- Pd$_2$PtGa (No. 69): r2SCAN plasma frequency 4.14 eV, rms Fermi velocity 4.04 ×10⁵ m/s, resistivity times mean free path 14.0 ×10⁻¹⁶ Ω m², lowest plasma frequency 4.06 eV, highest plasma frequency 4.23 eV, resistivity times mean free path along best axis 12.4 ×10⁻¹⁶ Ω m²
- Sr$_3$Cu$_2$Si$_4$ (No. 12): r2SCAN plasma frequency 3.25 eV, rms Fermi velocity 4.68 ×10⁵ m/s, resistivity times mean free path 23.9 ×10⁻¹⁶ Ω m², lowest plasma frequency 1.79 eV, highest plasma frequency 3.99 eV, resistivity times mean free path along best axis 16.9 ×10⁻¹⁶ Ω m²
- IrPtZn4Si2 (P-6m2): r2SCAN plasma frequency 5.17 eV, rms Fermi velocity 10.4 ×10⁵ m/s, resistivity times mean free path 21.1 ×10⁻¹⁶ Ω m², lowest plasma frequency 1.67 eV, highest plasma frequency 6.22 eV, resistivity times mean free path along best axis 14.8 ×10⁻¹⁶ Ω m²
- Ho$_6$FeBi$_2$ (No. 189): r²SCAN+rVV10 plasma frequency 1.88 eV, rms Fermi velocity 2.27 ×10⁵ m/s, resistivity times mean free path 34.9 ×10⁻¹⁶ Ω m², lowest plasma frequency 1.74 eV, highest plasma frequency 2.14 eV, resistivity times mean free path along best axis 28.2 ×10⁻¹⁶ Ω m²
- Rh2PtIn3 (P-3m1): r2SCAN plasma frequency 4.98 eV, rms Fermi velocity 5.81 ×10⁵ m/s, resistivity times mean free path 13.1 ×10⁻¹⁶ Ω m², lowest plasma frequency 4.78 eV, highest plasma frequency 5.08 eV, resistivity times mean free path along best axis 12.2 ×10⁻¹⁶ Ω m²
- ScCo$_2$Ge$_2$ (No. 139): r2SCAN plasma frequency 3.17 eV, rms Fermi velocity 3.69 ×10⁵ m/s, resistivity times mean free path 19.5 ×10⁻¹⁶ Ω m², lowest plasma frequency 3.14 eV, highest plasma frequency 3.22 eV, resistivity times mean free path along best axis 19.0 ×10⁻¹⁶ Ω m²
- Ti4MoCo5 (P4/mmm): r2SCAN plasma frequency 3.71 eV, rms Fermi velocity 3.56 ×10⁵ m/s, resistivity times mean free path 13.7 ×10⁻¹⁶ Ω m², lowest plasma frequency 2.87 eV, highest plasma frequency 4.07 eV, resistivity times mean free path along best axis 11.5 ×10⁻¹⁶ Ω m²
- Co6Ni3Ir (P21/m): r2SCAN plasma frequency 4.11 eV, rms Fermi velocity 3.46 ×10⁵ m/s, resistivity times mean free path 13.9 ×10⁻¹⁶ Ω m², lowest plasma frequency 3.71 eV, highest plasma frequency 4.43 eV, resistivity times mean free path along best axis 12.1 ×10⁻¹⁶ Ω m²
- CrMnCoSi (F-43m): r2SCAN plasma frequency 1.74 eV, rms Fermi velocity 2.03 ×10⁵ m/s, resistivity times mean free path 35.9 ×10⁻¹⁶ Ω m², spin polarisation of current 100 %
- SrRu2Ga2B (P4/mmm): r2SCAN plasma frequency 3.98 eV, rms Fermi velocity 5.35 ×10⁵ m/s, resistivity times mean free path 17.2 ×10⁻¹⁶ Ω m², lowest plasma frequency 3.77 eV, highest plasma frequency 4.08 eV, resistivity times mean free path along best axis 16.5 ×10⁻¹⁶ Ω m²
- CaAgSn$_2$Se$_4$ (No. 10): r²SCAN+rVV10 plasma frequency 2.69 eV, rms Fermi velocity 5.50 ×10⁵ m/s, resistivity times mean free path 40.1 ×10⁻¹⁶ Ω m², lowest plasma frequency 2.42 eV, highest plasma frequency 2.92 eV, resistivity times mean free path along best axis 37.7 ×10⁻¹⁶ Ω m²
- Mg$_6$IrGa$_2$ (No. 189): r2SCAN plasma frequency 4.91 eV, rms Fermi velocity 8.15 ×10⁵ m/s, resistivity times mean free path 17.5 ×10⁻¹⁶ Ω m², lowest plasma frequency 4.60 eV, highest plasma frequency 5.49 eV, resistivity times mean free path along best axis 15.1 ×10⁻¹⁶ Ω m²
- Ti2WSi6 (C222): r2SCAN plasma frequency 3.70 eV, rms Fermi velocity 5.32 ×10⁵ m/s, resistivity times mean free path 21.9 ×10⁻¹⁶ Ω m², lowest plasma frequency 3.51 eV, highest plasma frequency 3.98 eV, resistivity times mean free path along best axis 20.6 ×10⁻¹⁶ Ω m²
- Y3Pd2Au3 (P-62m): r2SCAN plasma frequency 3.76 eV, rms Fermi velocity 4.30 ×10⁵ m/s, resistivity times mean free path 16.4 ×10⁻¹⁶ Ω m², lowest plasma frequency 3.43 eV, highest plasma frequency 3.91 eV, resistivity times mean free path along best axis 16.0 ×10⁻¹⁶ Ω m²
- NiAu$_6$Zn (No. 123): r2SCAN plasma frequency 6.35 eV, rms Fermi velocity 8.03 ×10⁵ m/s, resistivity times mean free path 10.4 ×10⁻¹⁶ Ω m², lowest plasma frequency 6.07 eV, highest plasma frequency 6.86 eV, resistivity times mean free path along best axis 9.41 ×10⁻¹⁶ Ω m²
- La$_3$Zn$_3$Ge$_2$ (No. 63): r2SCAN plasma frequency 1.98 eV, rms Fermi velocity 2.50 ×10⁵ m/s, resistivity times mean free path 34.1 ×10⁻¹⁶ Ω m², lowest plasma frequency 1.53 eV, highest plasma frequency 2.62 eV, resistivity times mean free path along best axis 20.9 ×10⁻¹⁶ Ω m²
- Sc$_3$CoGa$_2$ (No. 62): r2SCAN plasma frequency 1.95 eV, rms Fermi velocity 2.41 ×10⁵ m/s, resistivity times mean free path 32.3 ×10⁻¹⁶ Ω m², lowest plasma frequency 1.41 eV, highest plasma frequency 2.60 eV, resistivity times mean free path along best axis 17.8 ×10⁻¹⁶ Ω m²
- Co$_2$NiRh$_5$ (No. 139): r2SCAN plasma frequency 6.30 eV, rms Fermi velocity 4.83 ×10⁵ m/s, resistivity times mean free path 6.54 ×10⁻¹⁶ Ω m², lowest plasma frequency 6.21 eV, highest plasma frequency 6.48 eV, resistivity times mean free path along best axis 6.07 ×10⁻¹⁶ Ω m²
- PdCuAs$_6$ (No. 12): r2SCAN plasma frequency 2.91 eV, rms Fermi velocity 3.75 ×10⁵ m/s, resistivity times mean free path 24.1 ×10⁻¹⁶ Ω m², lowest plasma frequency 2.74 eV, highest plasma frequency 3.13 eV, resistivity times mean free path along best axis 22.0 ×10⁻¹⁶ Ω m²
- Fe2NiAu (P4/mmm): r2SCAN plasma frequency 6.79 eV, rms Fermi velocity 7.29 ×10⁵ m/s, resistivity times mean free path 9.13 ×10⁻¹⁶ Ω m², lowest plasma frequency 6.62 eV, highest plasma frequency 6.87 eV, resistivity times mean free path along best axis 8.71 ×10⁻¹⁶ Ω m²
- Ca$_2$MgPd$_5$Ga$_2$ (No. 127): r2SCAN plasma frequency 4.35 eV, rms Fermi velocity 6.03 ×10⁵ m/s, resistivity times mean free path 17.8 ×10⁻¹⁶ Ω m², lowest plasma frequency 3.52 eV, highest plasma frequency 5.66 eV, resistivity times mean free path along best axis 11.1 ×10⁻¹⁶ Ω m²
- SrY$_2$Zn$_6$ (No. 191): r2SCAN plasma frequency 4.48 eV, rms Fermi velocity 4.51 ×10⁵ m/s, resistivity times mean free path 12.3 ×10⁻¹⁶ Ω m², lowest plasma frequency 3.86 eV, highest plasma frequency 5.52 eV, resistivity times mean free path along best axis 8.44 ×10⁻¹⁶ Ω m²
- Ag$_5$MgS$_4$ (No. 71): r2SCAN plasma frequency 2.66 eV, rms Fermi velocity 3.71 ×10⁵ m/s, resistivity times mean free path 28.0 ×10⁻¹⁶ Ω m², lowest plasma frequency 2.08 eV, highest plasma frequency 3.33 eV, resistivity times mean free path along best axis 19.3 ×10⁻¹⁶ Ω m²
- CoNi15Ge4 (P4/mmm): r2SCAN plasma frequency 2.09 eV, rms Fermi velocity 1.83 ×10⁵ m/s, resistivity times mean free path 26.1 ×10⁻¹⁶ Ω m², lowest plasma frequency 1.49 eV, highest plasma frequency 2.34 eV, resistivity times mean free path along best axis 21.1 ×10⁻¹⁶ Ω m²
- Sr$_2$RhAl$_2$ (No. 166): r2SCAN plasma frequency 3.28 eV, rms Fermi velocity 5.87 ×10⁵ m/s, resistivity times mean free path 31.4 ×10⁻¹⁶ Ω m², lowest plasma frequency 0.82 eV, highest plasma frequency 3.97 eV, resistivity times mean free path along best axis 22.1 ×10⁻¹⁶ Ω m²
- Ca$_2$LaPt$_9$ (No. 166): r2SCAN plasma frequency 3.48 eV, rms Fermi velocity 3.89 ×10⁵ m/s, resistivity times mean free path 16.9 ×10⁻¹⁶ Ω m², lowest plasma frequency 2.71 eV, highest plasma frequency 3.81 eV, resistivity times mean free path along best axis 14.2 ×10⁻¹⁶ Ω m²
- Y$_3$Al$_2$Si$_4$ (No. 12): r2SCAN plasma frequency 4.06 eV, rms Fermi velocity 5.66 ×10⁵ m/s, resistivity times mean free path 18.0 ×10⁻¹⁶ Ω m², lowest plasma frequency 3.42 eV, highest plasma frequency 4.61 eV, resistivity times mean free path along best axis 14.6 ×10⁻¹⁶ Ω m²
- β-Ti$_2$Be$_{17}$: r2SCAN plasma frequency 3.80 eV, rms Fermi velocity 5.34 ×10⁵ m/s, resistivity times mean free path 19.4 ×10⁻¹⁶ Ω m², lowest plasma frequency 3.54 eV, highest plasma frequency 4.28 eV, resistivity times mean free path along best axis 14.9 ×10⁻¹⁶ Ω m²
- RhPtSb$_6$ (No. 12): r²SCAN+rVV10 plasma frequency 2.39 eV, rms Fermi velocity 3.22 ×10⁵ m/s, resistivity times mean free path 30.8 ×10⁻¹⁶ Ω m², lowest plasma frequency 2.17 eV, highest plasma frequency 2.60 eV, resistivity times mean free path along best axis 26.6 ×10⁻¹⁶ Ω m²
- MnPt4Zn3 (I4/mmm): r2SCAN plasma frequency 4.37 eV, rms Fermi velocity 7.18 ×10⁵ m/s, resistivity times mean free path 20.5 ×10⁻¹⁶ Ω m², lowest plasma frequency 4.07 eV, highest plasma frequency 4.91 eV, resistivity times mean free path along best axis 17.0 ×10⁻¹⁶ Ω m²
- Ce2Ni2Zn (Immm): r2SCAN plasma frequency 1.62 eV, rms Fermi velocity 1.30 ×10⁵ m/s, resistivity times mean free path 28.7 ×10⁻¹⁶ Ω m², lowest plasma frequency 1.48 eV, highest plasma frequency 1.79 eV, resistivity times mean free path along best axis 25.0 ×10⁻¹⁶ Ω m²
- Cu5In2S7 (C2): r2SCAN plasma frequency 2.76 eV, rms Fermi velocity 3.11 ×10⁵ m/s, resistivity times mean free path 22.0 ×10⁻¹⁶ Ω m², lowest plasma frequency 2.56 eV, highest plasma frequency 2.93 eV, resistivity times mean free path along best axis 18.8 ×10⁻¹⁶ Ω m²